{"formula": "MoSeTe", "sg": "No. 6", "case": "2D slab, layer count 2", "xc": "PBE+D3(BJ)", "density of states within about 0.2 eV of the Fermi level [states/eV per atom]": 0.275}
{"formula": "NbTi3O8", "sg": "Cmmm", "case": "neutral O vacancy (site 3 of 3), 24-atom cell, from the pure elements", "xc": "r2SCAN", "remark": "doubtful", "formation energy [eV]": 5.8}
{"formula": "Si₇CGe₆", "sg": "No. 160", "case": "neutral vacant Si site (site 3 of 7), 42 atoms per supercell, pure elements as reference", "xc": "PET-OMAD-S (machine-learned potential)", "formation energy [eV]": 0.8}
{"formula": "WSTe", "sg": "No. 160", "xc": "r2SCAN+rVV10", "calculated smallest direct gap [eV]": 1.789}
{"formula": "BN", "case": "2D slab", "xc": "HSE06@PBE", "ionization energy [eV]": 6.6}
{"formula": "Na₂BrCl", "sg": "No. 123", "xc": "PBE", "volume [Å³/atom]": 25}
{"formula": "ZrTiS₂Se₂", "sg": "No. 164", "case": "Bi substitutional on Se, 1/8 substitution", "xc": "LDA", "density of states within about 0.4 eV of the Fermi level [states/eV per atom]": 0.413}
{"formula": "SnGe₇", "sg": "No. 25", "case": "Bi substitutional on Sn, 1/4 substitution", "xc": "rev-vdW-DF2", "calculated gap between filled and empty levels [eV]": 0.000}
{"formula": "Bi₂Sb₂TeSe₅", "case": "2D slab", "xc": "PBE", "ionization energy [eV]": 5.6}
{"formula": "ScIn₂Al₃Mg₃O₁₂", "sg": "No. 8", "xc": "HSE06", "calculated band gap [eV]": 4.8}
{"formula": "B2 PdCu", "sg": "Pm-3m", "xc": "PBE", "remark": "doubtful", "density of states within about 0.2 eV of the Fermi level [states/eV per atom]": 0.624}
{"formula": "In2O2ClBr", "sg": "Pmm2", "case": "sheet, 1 layer", "xc": "PBE+D3", "calculated smallest direct gap [eV]": 2.485}
{"formula": "MgZnSi₂O₆", "sg": "No. 146", "xc": "rigid-ion Morse (force field)", "transverse speed of sound in a polycrystal [km/s]": 4.229, "elastic Debye temperature [K]": 674.0}
{"formula": "NbMo3Se8", "sg": "Pmm2", "case": "neutral Se vacancy (site 3 of 4), 24-atom cell, from the pure elements", "xc": "PET-OMat-S (machine-learned potential)", "remark": "doubtful: it includes the strain energy of another functional's geometry", "formation energy [eV]": 3.0}
{"formula": "CoNiCu", "sg": "No. 156", "case": "Li substitutional on Cu, doped with 25% lithium", "xc": "WC", "density of states within about 0.4 eV of the Fermi level [states/eV per atom]": 1.034, "spin polarisation near the Fermi level [%]": -62.32, "net spin moment of the cell [μB]": 8.355, "largest spin moment on one atom [μB]": 1.570}
{"formula": "Ge₃Si₃N₈", "sg": "No. 166", "xc": "rSCAN", "calculated band gap [eV]": 2.1}
{"formula": "Ru₂Pt", "sg": "No. 71", "xc": "r2SCAN+D3(BJ)-ATM", "density of states within about 0.2 eV of the Fermi level [states/eV per atom]": 0.804, "mean Fermi velocity [10⁵ m/s]": 4.903}
{"formula": "InN", "sg": "No. 216", "case": "(110) slab, 10.6 Å slab", "xc": "HSE06", "calculated band gap [eV]": 1.1, "experiment": "bulk InN (zincblende, F-43m): band gap 0.61 eV (direct)"}
{"formula": "ZrWC₂", "sg": "No. 166", "case": "neutral interstitial O atom, 28 atoms/cell", "xc": "PBEsol", "largest shift of a host atom [Å]": 0.210}
{"formula": "HfZr2CN2", "sg": "P-3m1", "case": "S substituting for C, 1 in 4", "xc": "RPBE", "density of states within about 0.4 eV of the Fermi level [states/eV per atom]": 0.289}
{"formula": "Al2CS", "sg": "R3m", "case": "(11-20) surface, 6.9 Å film", "xc": "HSE06", "calculated band gap [eV]": 1.9}
{"formula": "Pt", "case": "slab cut parallel to the (001) plane, ~10 Å thick, outermost Pt replaced by Rh", "xc": "LDA", "work function [eV]": 5.5}
{"formula": "Ge₃Sn", "sg": "No. 156", "case": "Ga substitutional on Ge (next to 1 Ge and 3 Sn), 1/27 substitution", "xc": "PBE", "lattice constant a [Å]": 4.209, "lattice constant c [Å]": 7.002, "mean distance from the doped site to its 4 nearest neighbours [Å]": 2.580, "change in volume per atom [%]": -0.082}
{"formula": "TiO2", "sg": "Pnma", "case": "(001) surface, 4.5 Å film", "xc": "LDA+U", "remark": "doubtful: it includes the strain energy of another functional's geometry", "surface energy [J/m2]": 1.0, "experiment": "TiO2 (rutile, P42/mnm): mean surface energy 2.2 J/m² (surface enthalpy)"}